DFT (PBE) run on beta-elemental tin (space group I4_1/amd, no. 141), (1 0 1) slab, thickness t = 17.0 Å finished: surface energy = 0.41 J/m^2; vs measured: Sn (I41/amd): mean surface energy 0.685 J/m² (solid-vapour, at the melting point)
r2SCAN meta-GGA run on AgRu (space group P-6m2, no. 187), (11-20) slab, thickness t = 4.0 Å (remark: doubtful: it includes the strain energy of another functional's geometry) finished: surface energy = 1.68 J/m^2
DFT-LDA run on ordered Hf0.5Ti0.5Si (space group Pmc2_1, no. 26), (0 1 0) slab, thickness t = 5.1 Å (remark: doubtful: it includes the strain energy of another functional's geometry) finished: surface energy = 2.71 J/m^2
DFT (PBEsol) run on TiCoBi (space group F-43m, no. 216), (1 1 0) slab, thickness t = 6.3 Å finished: surface energy = 1.67 J/m^2
DFT-LDA run on MgCuO2 (space group I4_1/amd, no. 141), (0 0 1) slab, thickness t = 9.1 Å finished: surface energy = 0.62 J/m^2
r²SCAN+D4 run on tetragonal magnesium dihydride, (0 0 1) slab, thickness t = 13.5 Å (remark: doubtful: it includes the strain energy of another functional's geometry) finished: surface energy = 0.85 J/m^2
PET-OMat-S (machine-learned potential) run on Fe2Co (space group Fmmm), (010) surface, 6.0 Å film finished: surface energy = 2.40 J/m^2
r2SCAN meta-GGA run on W6C5 (space group C2/m, no. 12), (1 1 0) slab, thickness t = 4.4 Å finished: surface energy = 2.53 J/m^2